HfZrNbN$_3$ (P3m1, no. 156) by HSE06 (remark: doubtful: it includes the strain energy of another functional's geometry) => E$_f$ -1.56 eV atom⁻¹